Computed values

formula, space group, case, method, remark, result
Mg2ZnO3, P-3m1, +1% biaxial strain in the (0001) plane, PET-OMat-S (machine-learned potential), -, "energy relative to the unstrained cell 2.099 meV/atom; mean in-plane stress, positive in tension 3.362 GPa"
Hf3Zr3N4O6, Cm, +2% uniaxial strain along [010], DFT (r2SCAN), -, "energy relative to the unstrained cell 3.978 meV/atom; uniaxial stress, positive in tension 4.682 GPa"
WFeCo2P2, Pmc21, -3% biaxial strain in the (001) plane, DFT (PBE), doubtful, energy relative to the unstrained cell 25.67 meV/atom
SnSi5, C2/m, -3% biaxial strain in the (100) plane, PET-MAD-S 1.6 (machine-learned potential), -, "energy relative to the unstrained cell 20.81 meV/atom; mean in-plane stress, positive in tension -5.046 GPa"
AsSbSTe2, -, "two-dimensional crystal, -2% biaxial strain in its plane", DFT (PBE), -, "energy relative to the unstrained cell 6.910 meV/atom; mean in-plane stress, positive in tension -2.022 N/m"
Cu2InAlO4, C2/m, +3% shear strain between [001] and [010], SevenNet-0 (machine-learned potential), -, energy relative to the unstrained cell 2.114 meV/atom; shear stress 1.843 GPa
Pt3Ni3Sn2, P-4m2, -0.8% uniaxial strain along [110], DFT (PBEsol), -, "energy relative to the unstrained cell 0.741 meV/atom; uniaxial stress, positive in tension -1.853 GPa"
ordered Ta2Se0.5Te0.5, -, "two-dimensional crystal, +2.25% uniaxial strain in its plane, at right angles to a shortest lattice vector, other dimensions held", PET-OMAD-S (machine-learned potential), -, "energy relative to the unstrained cell 6.521 meV/atom; uniaxial stress, positive in tension 4.788 N/m"
HfTi3AlN3, P-3m1, -0.5% uniaxial strain along [0001], DFT (PBE), -, "energy relative to the unstrained cell 0.282 meV/atom; uniaxial stress, positive in tension -1.534 GPa"
Ba2TiSnO6, P4/mmm, +1.2% uniaxial strain along [001], rigid-ion Morse (force field), -, "energy relative to the unstrained cell 1.053 meV/atom; uniaxial stress, positive in tension 2.061 GPa"
RbFeMo2O8, P-3m1, +1.5% uniaxial strain along [1-100], PET-OMat-S (machine-learned potential), -, "energy relative to the unstrained cell 1.051 meV/atom; uniaxial stress, positive in tension 1.257 GPa"
IrCo3Si4, R3, -1% uniaxial strain along [0001], DFT (r2SCAN), -, "energy relative to the unstrained cell 1.190 meV/atom; uniaxial stress, positive in tension -3.387 GPa"